DFT results

r2SCAN+rVV10 gives a loss peak (mostly the O-H stretch of hydrogen-bonded OH bonded to Si) in the infrared difference spectrum (after less before, reacting groups only, field normal to the surface, 20 cm-1 line width) of the step O-HfCl3* + iPrOH → O-HfCl2(OiPr)* + HCl (earlier: HfCl4 binds at O-H and loses Cl as HCl) on (101) surface of α-cristobalite SiO$_{2}$ with 4.9 Q³ silanols/nm² (simulation cell of 1.6 nm²) (remark: such values missed their lab check in r2SCAN+rVV10; the product may have lower forms) a harmonic normal-mode frequency of 3634 cm-1.